Computed values

Formula; System; Theory; Remark; Log10 of the reverse rate constant in s⁻¹ (250 °C)
bare (111) face of copper; "reaction HfI4 → HfI3* + I* at a full inhibitor layer of butanethiol (bound by BuSH → C4H9S* + ½ H2; 6.1 per nm²), 1.48 nm² supercell, gas pressure 10 Pa"; transition-state theory on optB88-vdW//r²SCAN+rVV10; "not checked against measurements; a higher saddle may lie on the way; a product has no bond to the surface, and might desorb; an inhibitor lifts off the surface, over an unknown barrier; an unconfirmed saddle; includes a rearrangement of the surface; the inhibitors move aside, over an unknown barrier; with estimated vibrations"; -6.2
amorphous WO3 with 4.1 OH per nm² (a model of tungsten's native oxide); reaction RuO4 → RuO4 (which only trades O with the surface, and is left with no bond to it), 1.46 nm² cell, gas at 10 Pa; transition-state theory on r²SCAN+rVV10; "this method missed its lab check on sticking probabilities; a product has no bond to the surface, and might desorb; one patch of a glass that a learned potential made; the saddle covers only part of the step; the saddle may be that of another motion"; 1.3